Simulation summary

[scalar-relativistic LDA] an isolated pair of neutral P and Hf atoms, lowest electronic state found, relative to the separate atoms (remark: not checked against measurements; lacks spin-orbit coupling, which matters here): interaction energy (1.5 Å apart) = 9.423 eV, interaction energy (1.6 Å apart) = 4.044 eV, interaction energy (1.8 Å apart) = -2.326 eV, interaction energy (2 Å apart) = -4.838 eV